Calculated properties

crystal; symmetry; system; functional; remark; theoretical largest eigenvalue gap in the neighborhood of the Fermi level [eV]
Lu2TaNbO8; P2, monoclinic; point defect N_O (site 1 of 4), 1 out of 16; hybrid DFT (HSE06); doubtful; 2.321